With DFT-r2SCAN, we obtain for Zr2CrAg in P4/mmm (-1% biaxial strain in the (001) plane) a strain along the (001) plane normal of 1.522 %.

With DFT-r2SCAN, we obtain for Zr8C4O in P-4m2 (+1% biaxial strain in the (001) plane) a strain along the (001) plane normal of -0.660 %.